DFT results

Q: What does r2SCAN meta-GGA give for a single interstitial Ni atom in a-SiO₂ (EF = (E_VBM + E_CBM)/2) (remark: not checked against measurements; a learned potential made the glass)?
A: The equilibrium charge state is 1 e.

Task: estimate the r2SCAN meta-GGA result for a single interstitial Ge atom in a-Al₂O₃ (EF = (E_VBM + E_CBM)/2) (remark: not checked against measurements; a learned potential made the glass).
Answer: equilibrium charge state 2 e

Task: estimate the r2SCAN meta-GGA result for interstitial K in a-SiCN:H with 39 at.% H (EF = (E_VBM + E_CBM)/2) (remark: not checked against measurements; the glass is a bond-switching model).
Answer: equilibrium charge state 1 e

Task: estimate the r2SCAN+rVV10 on r2SCAN geometries result for a single interstitial In atom in a-Al₃O₃N (EF = (E_VBM + E_CBM)/2) (remark: not checked against measurements; a learned potential made the glass).
Answer: equilibrium charge state 1 e